Computed values

r2SCAN+rVV10 predicts that Imm2 Cu2GeTe3(101) on C2/c SrSiO3(10-1) (remark: this method failed a lab check: work of separation) has an interfacial work of separation of 0.581 J m-2.

r2SCAN+rVV10 gives a hexagonal Zr2N2S (0001)/cubic InSb (111)A junction an interfacial work of separation of 0.460 J m-2, a shortest nearest-neighbor distance across the interface of 2.51 angstrom and an interface dipole of 0.216 eV.

r2SCAN+rVV10 predicts that Im-3m Na(110) on I4/mmm SrGa4(112) has an interfacial work of separation of 0.870 J m-2, a shortest nearest-neighbor distance across the interface of 2.93 angstrom and a ΔΦ (Na relative to SrGa4) of -0.926 eV.

r2SCAN+rVV10 predicts that a trigonal PtSe2 (0001)/orthorhombic PtSi (011) junction has an interfacial work of separation of 0.792 J m-2, a shortest nearest-neighbor distance across the interface of 2.39 angstrom and a ΔΦ (PtSe2 relative to PtSi) of -0.107 eV.